{"compound": "GeLiY₂", "space_group": "Fm3̄m", "method": "r2SCAN meta-GGA", "formation energy [eV/atom]": -0.47}
{"compound": "EuNaO₆W₂", "space_group": "Fm3̄m", "method": "r2SCAN meta-GGA", "formation energy [eV/atom]": -2.44}